Calculations on the reaction Ir(EtCp)(chd)(g) + 7/2 N2H4(g) → Ir(s) + C6H6(g) + 7 HCN(g) + 9 H2(g) (chd: 1,3-cyclohexadiene) with RPBE//rev-vdW-DF2 (remark: this method missed its lab check, putting depositions too far uphill) yield a ΔE_elec of reaction of 6.49 eV, a ΔG_rxn (200 °C, each gas at 1 bar) of -4.35 eV, a ΔG_rxn (300 °C, each gas at 1 bar) of -6.10 eV and a ΔG_rxn (400 °C, each gas at 1 bar) of -7.88 eV.
Calculations on Ge on C's site next to O on C's site in C (Fd-3m) (charge +2, atom: O with 3 C at 1.63 to 1.64 Å and 1 Ge at 1.82 Å, part of the defect) with HSE06 ΔSCF on r²SCAN geometries (remark: such values missed their lab check; one k-point can split like atoms by about 0.3 eV) yield an O 1s XPS chemical shift vs. interstitial O (q = 0) of 4.67 eV.
With ωB97M-V/C-PCM//B3LYP-D4, we obtain for cleavage of Hf–O in Hf(OH)3–OZr(OH)3 by HF and H3O⁺ (aq.), doped or mixed HfO2 cluster model (3 further explicit waters, etchant at 1 mol/L, its parts already together, a second alternative to the lowest path found, a path on which the metal first binds the new group) (remark: this method missed its lab check; the metal has fewer neighbors than in many solids, so may react far more easily than its film; the metal may hold too few waters; ωB97M-V's barriers on metals are below measured ones; forms with a further bridge, which can be much lower, were left out) a Gibbs energy of activation at 25 °C taken as the largest increase from the reactants or any preceding minimum of 71.5 kJ mol⁻¹.
With optB88-vdW//rev-vdW-DF2, we obtain for the reaction Co(iPr-amd)2(g) + 2 SiH4(g) → CoSi2(s) + 2 CH3CH(CH3)NCCH2(g) + 2 CH3CN(g) + C2H4(g) + 7 H2(g) (iPr-amd: N,N'-diisopropylacetamidinate) (remark: this method missed its lab check, putting depositions too far uphill) a ΔE_elec of reaction of 4.72 eV, a ΔG_rxn (200 °C, each gas at 1 bar) of -2.67 eV, a ΔG_rxn (300 °C, each gas at 1 bar) of -3.97 eV and a ΔG_rxn (400 °C, each gas at 1 bar) of -5.27 eV.
Calculations on a surface Hf atom (bonded to 6 O, and to O of the adsorbate; 1.8 Å below the adsorbate-free surface's top heavy atom; one of 2 alike) beside reacted 2,2,6,6-tetramethyl-3,5-heptanedione (enol) (split into C11H19O2 (on Hf) and H (on O)) on OH-terminated m-HfO2(-111) (terminal OH: 2.3 nm⁻², bridging OH: 2.3 nm⁻²) (θ = 0.57 nm⁻²) with PBEsol ΔSCF on r²SCAN+rVV10 geometries (remark: its lab check passed, but had no case like this; its calibration, in a metal, may not carry over; other products may be lower; less sure for a transition metal in a compound) yield an E_B(Hf 4f7/2) (adsorbate-free surface E_vac = 0, calibrated to one experimental line) of 21.09 eV.
With PBEsol on rescaled r²SCAN geometries, we obtain for a substrate-free layer, 0.67 nm thick, parallel to the (101) plane of Al3Os2 (I4/mmm) (atomic layers: 11, termination: Al on both faces, as-cut spacing to next Al layer: 0.59 Å) a density of states at the Fermi level of 0.555 states/(eV atom).
With HSE06 on r²SCAN geometries, we obtain for an O atom (bonded to 2 In, 1 Ga and 1 Zn; 3.70 Å from the defect) at interstitial H (charge +1; as a hydroxyl; nearest metals Ga at 2.4 Å, In at 2.6 Å, Ga at 2.7 Å, Ga at 2.7 Å and In at 3.2 Å) in non-crystalline In–Ga–Zn oxide with [In]:[Ga]:[Zn] = 3:2:1 (remark: such values missed their lab check; a learned potential made the glass; the sign means little, as η is near 1) a ¹⁷O C_Q of -2.57 MHz.
Calculations on CH2CCH2/SiCl-covered δ-Ni2Si(100) (b < a < c, Ni-terminated, 8.6 SiCl/nm²) (cell cross-section 1.05 nm^2) with rev-vdW-DF2 (remark: this method missed its lab check on clean surfaces; the layer has a lower arrangement that the search missed) yield an adsorption energy E_ads (negative = bound) of -0.23 eV.
Calculations on randomly distributed substitutional Si on Al sites in Al2Cu (I4/mcm) (concentration 9% on the aluminum sublattice, 6.2 per 100 sites overall) with DFT (PBEsol) yield a root-mean-square displacement of atoms from their ideal lattice positions of 0.05 Å and a peak principal strain w.r.t. the perfect crystal of equal volume, any cell, error up to 2 percentage points of 1.0 %.
Calculations on MoCl5 adsorbed on Si-terminated Mo3Si(110) precovered with 14.8 H per nm² (1.35 nm² cell) with rev-vdW-DF2 (remark: the layer rearranges into a higher form than its reference, and a lower one may exist) yield a d_min(Mo–Si), adsorbate Mo to surface Si of 2.73 Å, a shortest bond from adsorbate Mo to surface Mo of 2.75 Å, a d_min(Cl–Si), adsorbate Cl to surface Si of 2.21 Å, a d_min(Cl–Mo), adsorbate Cl to surface Mo of 2.57 Å and a max. Mo-Cl bond length (adsorbate) of 2.53 Å.
Calculations on Ce-doped InGaZnO4 (R3m, 11.1% of In sites substituted, 1.4×10²¹ cm⁻³) (ordered uncharged dopants in a crystal with separate gallium and zinc layers, r2SCAN-optimized lattice of the undoped material, spin-orbit effects ignored) with HSE06 on r²SCAN geometries (remark: not checked against measurements) yield a calculated mean energy of the majority-spin Ce f level in the gap (above the valence band edge) of 3.03 eV, a calculated bottom of the majority-spin Ce f level in the gap (above the valence band edge) of 3.03 eV, a calculated top of the majority-spin Ce f level in the gap (above the valence band edge) of 3.03 eV, a filling of the majority-spin Ce f level in the gap of 100 % and a share on Ce of the majority-spin Ce f level in the gap of 99 %.
Calculations on an O vacancy with added F near the interface of Al2O3 on In-terminated InAs(001) (0.4 Å into the amorphous Al2O3 from interface 1, the upper cation-terminated (001) face of InAs against Al2O3) with hybrid DFT (HSE06) (remark: one site in one model; one charge is only metastable; includes a wider rearrangement of the stack; this method missed its lab check) yield a thermodynamic charge transition level ε(+1/-1) referenced to the InAs valence band maximum of 1.31 eV.
Calculations on the Nb_{Sn}-Al_{Sn} associate in cassiterite (SnO2) (charge +1, spin 1/2, about Cs symmetry, nucleus: Al with 6 O at 1.90 to 2.17 Å, part of the defect, 2.03 Å from the atom with the most spin) with r²SCAN on HSE06 geometries yield a ²⁷Al quadrupolar coupling constant of 5.13 MHz and a site spin magnetisation (Voronoi-cell integration) of -0.009 electrons.
Calculations on the second transition state for Ga–As bond cleavage in Ga(OH)2(H2O)-AsH2 (GaAs cluster model) by HF in aqueous solution (4 further explicit waters, etchant at 1 mol/L, a path on which the metal first binds the new group; at this point: H transfer) with B3LYP-D4/C-PCM yield a Ga–As distance to the leaving group of 2.435 Å and a magnitude of the imaginary vibrational frequency of 930 1/cm.
Calculations on Mg on La's site in hexagonal La2O3 (P-3m1) with DFT (r2SCAN) yield a d_min(Mg–O), q = +1 of 1.97 Å, a displacement of Mg from the lattice site in charge state +1 of 0.51 Å, a d_min(Mg–O), q = -1 of 2.01 Å and a displacement of Mg from the lattice site in charge state -1 of 0.66 Å.
With r²SCAN on HSE06 geometries, we obtain for the Ti_{Al}-Ge_{Al} associate in w-AlN (charge -1, spin 1/2, about Cs symmetry, nucleus: Al with 4 N at 1.86 to 1.90 Å, 3.32 Å from the atom with the most spin, mean of 2 alike) a ²⁷Al quadrupolar coupling constant of -2.56 MHz and a site spin magnetisation (Voronoi-cell integration) of 0.006 electrons.
With rev-vdW-DF2, we obtain for Rh(Me-amd)(CO)2 adsorbed on Rh(111) precovered with 7.6 CO per nm² (1.57 nm² cell, Me-amd: N,N'-dimethylacetamidinate) a q_Bader(ads) of -0.07 e, an adsorption-induced work function shift Δφ of -1.00 eV and a harmonic ν_max of the adsorbate of 3093 1/cm.
With DFT (r2SCAN), we obtain for an O atom (bonded to 1 In and 2 Ga; 3.68 Å from the defect) at an O vacancy with one H 2.4 Å away (charge -1; as H on metal; the missing O was bonded to 3 Ga; the metals nearest to the vacant site are Ga at 1.4 Å, Zn at 2.0 Å, Ga at 2.3 Å, Zn at 3.0 Å and Ga at 3.2 Å) in non-crystalline In–Ga–Zn oxide with [In]:[Ga]:[Zn] = 1:2:1 (remark: not checked against measurements; a learned potential made the glass; metals trap two of the electrons, and in HSE06 such forms are almost never as stable as charge +1; without the cell's charged background, about 0.2 eV higher per unit of positive charge; with the core hole its sign may differ) an O 1s binding energy shift in the initial-state approximation, relative to the O mean in the pristine film of 0.18 eV and an O 1s binding energy shift in the initial-state approximation, relative to the same atom without the defect of -0.06 eV.
Calculations on complex of one Mo atom on an Si site and one Si vacancy in MoSi2 (I4/mmm) with r²SCAN + transition-state theory with r²SCAN vibrations (remark: this method missed its lab check on diffusion in compounds; uses lower magnetic states in which it wasn't relaxed) yield a log10 D_defect (cm²/s) at 300 °C, in-plane (⊥ c) of -13.7.
Calculations on W(cyclo[CCHCHCHCHCH]) adsorbed on Si-terminated tetragonal WSi2(112) precovered with 14.5 Si per nm² (cell cross-section 1.24 nm^2) with rev-vdW-DF2 (remark: this method missed its lab check on clean surfaces; the surface itself rearranges; the layer rearranges into a higher form than its reference, and a lower one may exist; the search may have missed a lower arrangement of the layer) yield a formation energy (reference species: W(s), CH4(g), H2(g)) of 6.26 eV and a ΔE_ads relative to the clean surface (positive = weaker adsorption) of 0.92 eV.
Calculations on the reaction in which H2O2 in water oxidizes the silicon–germanium bond of the SiGe model cluster SiF3-Ge(SiH3)3 (3 additional explicit water molecules, 1 M etchant, stepwise oxidation) with ωB97M-V/SMD//B3LYP-D4 (remark: this method missed its lab check; ωB97M-V's barriers for Ge and SiGe are far above those from measured etch rates) yield a gas-phase electronic energy component of the Gibbs free energy of activation at 25 °C of -23.2 kJ mol⁻¹, a ΔΔG‡_solv (continuum model, 25 °C) of 20.9 kJ mol⁻¹, a ΔZPE term of the free-energy barrier ΔG‡ at 25 °C of 2.6 kJ mol⁻¹, a thermal contribution to the activation enthalpy (excluding zero-point energy) at 25 °C of -2.4 kJ mol⁻¹ and an activation entropy term −TΔS‡ at 25 °C of 58.7 kJ mol⁻¹.
With hybrid DFT (HSE06), we obtain for a Fe_{Zn} center in ordered Mg0.125Zn0.875Se (F-43m) (ordered alloy, 24g site, 4 Se neighbours at a mean 2.46 Å) (remark: this method missed its lab check on levels) a 0–0 transition energy for electron capture starting from charge state +1 of 2.15 eV, a lattice reorganization energy λ (e⁻ capture, initial q = +1) of 0.28 eV, a mean energy of the phonons coupled to electron capture by a center of charge +1 of 27 meV, a HR factor S, lower limit (e⁻ capture, charge state +1) of 10.1, a classical energy barrier to non-radiative electron capture by the defect in charge state +1 of 3.15 eV and an emission peak energy for radiative electron capture in charge state +1 of 1.87 eV.
With DD-r²SCAN, we obtain for the H_{i}-W_{Hf} associate in ordered Hf0.5Zr0.5O2 (Pc) (net magnetization 1 μB (q = -2), 0 μB (q = -3), metastable geometry for q = -3) a mass-weighted displacement ΔQ between charge states -2 and -3 of 2.40 amu^½ Å and a largest atom displacement on changing charge state, -2/-3 of 0.13 Å.
Calculations on thermal ALD of Ni2Al3 from bis(ethylcyclopentadienyl)nickel with subsequent Al(CH3)3 doses, on the (10-11) face of Ni2Al3 terminated by Al (doses: 10 Pa for 2 s then 100 Pa for 10 s, with 5 s purges) with a mean-field microkinetic model on r²SCAN+rVV10//rev-vdW-DF2 (worse than guessing on published processes) (remark: this model missed its lab check; the model has no sink for the precursor's carbon, so any that stays limits growth; saturation is unsure, as dense layers rebuild the surface; no growth of Ni2Al3; that may be false, as this functional puts deposition too far uphill) yield a net number of Al atoms deposited per unit area per cycle at 100 °C of 0.00 atoms/nm² and a net number of Ni atoms deposited per unit area per cycle at 100 °C of 0.00 atoms/nm².
With r²SCAN with semicore states, we obtain for an In atom (bonded to 6 O at 2.11 to 2.31 Å) in amorphous In-Ga-O with In:Ga = 3:1 (non-defective cell, melt-quench realization 8) (remark: such values missed their lab check, which had only other elements; a learned potential made the glass) an indium-115 quadrupolar coupling C_Q of 138 MHz.
Calculations on a Ga atom (with a share of the trapped electrons; neighbours O at 1.89, 1.90, 1.95 and 2.10 Å; nearest metal Ga at 2.38 Å; 1.45 Å from the defect) at an O vacancy with one H 3.9 Å away (charge -1; as H on metal; the missing O was bonded to 2 Ga and 2 Zn; the metals nearest to the vacant site are Ga at 1.4 Å, Ga at 1.7 Å, Ga at 2.1 Å, Ga at 3.0 Å and Ga at 3.6 Å) in amorphous Ga-Zn-O with Ga:Zn = 5:1 with DFT (r2SCAN) (remark: a learned potential made the glass; metals trap two of the electrons) yield a change in atomic-sphere s occupancy Δn_s (same atom, with the defect minus without) of 0.09.
With r²SCAN+rVV10, we obtain for a shorted capacitor of polar (Pca21) HfO2 (001) between Hf-ended HfN(111) electrodes (8 cation planes thick, rock-salt HfN strained to fit the film, abrupt single-domain model, polarization counted from cubic fluorite) (remark: not checked against measurements; the electrode is strained by up to 5.8%) a P_⊥(mid-film)/P_⊥(bulk) of 110 %.
With rev-vdW-DF2 with HSE06 band edges, we obtain for W on Cd's site in Mg3CdTe4 (P-43m) (an ordered alloy, with the pure elements as reservoirs) (remark: not checked against measurements) a formation energy with the Fermi level at midgap of 4.76 eV and a favored charge state for the Fermi level at the gap center of 1 e.
Calculations on self-diffusion in pure bulk tungsten with DFT (PBEsol) (remark: the same calculation in r2SCAN missed its lab check; the path in the bulk is nearly flat, and its top is unsure) yield a migration barrier of the W self-interstitial of 0.00 eV.
Calculations on complex of one Si atom on an Ti site and one Ti vacancy in TiSi (Pnma) with DFT (r2SCAN) (remark: not checked against measurements; its lowest form is 2 × Ti vacancy plus Si interstitial; a lower path may exist; uses lower magnetic states in which it wasn't relaxed) yield a migration volume along a of 5.6 Å^3 and a harmonic transition state theory (hTST) attempt frequency for jumps along a of 49 THz.
Calculations on a Zn atom (bonded to 4 O; 2.82 Å from the defect) at an O vacancy holding two H (charge 0; as one H on metal and a hydroxyl; the missing O was bonded to 3 In; nearest metals In at 2.0 Å, In at 2.2 Å, In at 2.3 Å, Zn at 3.0 Å and In at 3.2 Å) in InGaZnO4 (amorphous) with HSE06 on r²SCAN geometries (remark: such values missed their lab check; a learned potential made the glass; includes a lasting rearrangement of the glass) yield a QCC C_Q for Zn-67 of 24.1 MHz.
With DFT (r2SCAN), we obtain for an In atom (bonded to 5 O; to 6 O without the defect; 3.55 Å from the defect) at an O vacancy (charge +2; the missing O was bonded to 3 In and 1 Zn; nearest metals In at 2.2 Å, In at 2.3 Å, Zn at 2.7 Å, In at 2.7 Å and In at 3.4 Å) in amorphous In-Zn-O with In:Zn = 5:1 (remark: not checked against measurements; a learned potential made the glass; without the cell's charged background, about 0.2 eV higher per unit of positive charge; with the core hole its sign may differ) an In 1s binding energy shift in the initial-state approximation, relative to the In mean in the pristine film of 0.42 eV and an In 1s binding energy shift in the initial-state approximation, relative to the same atom without the defect of -0.04 eV.